First-principles data

Q: What does r2SCAN+rVV10 give for AgNb2Ru (No. 123) (keeping the Nb2RuCu lattice)?
A: The calculated Eg is 0.00 eV.

Q: What does HSE06@PBE give for Ge3Hf3N8 (Pm)?
A: The calculated Eg is 2.35 eV.